Calculated properties

Q: What does PBE0-D3(BJ)/SMD//B3LYP-D4 with 12 explicit outer waters give for the ionization of the monoanion [MoOF(OH)<sub>3</sub>(H<sub>2</sub>O)]⁻ to the dianion [MoOF(OH)<sub>4</sub>]²⁻ and H⁺ in aqueous media (remark: the same calculation in ωB97M-V/SMD missed its lab check; the method's mean absolute error on like measurements is 2.2 log units)?
A: The pKa (25 °C) is 8.4.

Task: estimate the DLPNO-CCSD(T)/CBS//B3LYP-D4 plus ωB97M-V/SMD solvation with no outer waters and a literature proton hydration energy result for the acid dissociation [Pb(C<sub>3</sub>H<sub>3</sub>O<sub>4</sub>)(H<sub>2</sub>O)<sub>3</sub>]⁺ ⇌ [Pb(C<sub>3</sub>H<sub>2</sub>O<sub>4</sub>)(H<sub>2</sub>O)<sub>3</sub>] + H⁺ in water (ligand, in any protonation state: malonate) (remark: the same calculation in ωB97M-V/SMD missed its lab check; the method's mean absolute error on like measurements is 4.4 log units).
Answer: pKa (25 °C) 5.9

Task: estimate the ωB97M-V/SMD//B3LYP-D4 with no outer waters and a literature proton hydration energy result for the reaction [Hf(C<sub>2</sub>H<sub>4</sub>NO<sub>2</sub>)<sub>2</sub>(OH)<sub>2</sub>(H<sub>2</sub>O)](aq) ⇌ [Hf(C<sub>2</sub>H<sub>4</sub>NO<sub>2</sub>)<sub>2</sub>(OH)<sub>3</sub>]⁻(aq) + H⁺(aq) (ligand, in any protonation state: glycinate) (remark: this method missed its lab check; the method's mean absolute error on like measurements is 4.1 log units).
Answer: pKa (25 °C) 4.3 and Δ<sub>r</sub>G° at 25 °C 24.7 kJ/mol

Q: What does r2SCAN-D4/SMD//B3LYP-D4 with 12 explicit outer waters give for the acid–base equilibrium [Zr(C<sub>3</sub>H<sub>3</sub>O<sub>4</sub>)(OH)(H<sub>2</sub>O)<sub>4</sub>]²⁺ ⇌ H⁺ + [Zr(C<sub>3</sub>H<sub>2</sub>O<sub>4</sub>)(OH)(H<sub>2</sub>O)<sub>4</sub>]⁺ in aqueous medium (ligand, in any protonation state: malonate) (remark: the same calculation in ωB97M-V/SMD missed its lab check; the method's mean absolute error on like measurements is 2.6 log units)?
A: The pKa (25 °C) is -1.9.